Computed values

Q: What does HSE06 hybrid DFT give for H on O's site in amorphous La2Hf2O7 (remark: this method failed its lab check; a learned potential made the glass; the carrier often lies away from the defect)?
A: The σ of ε(+1/0) − E_VBM over sites is 0.21 eV, the σ of ε(0/-1) − E_VBM over sites is 0.32 eV and the σ of ε(+1/-1) − E_VBM over sites is 0.18 eV.

Q: What does r2SCAN+D3 give for amorphous Ge₀.₃₆Sb₀.₀₅Te₀.₄₀₇Se₀.₁₈₃ (remark: a learned potential made the glass)?
A: The formation energy is -0.026 eV/atom.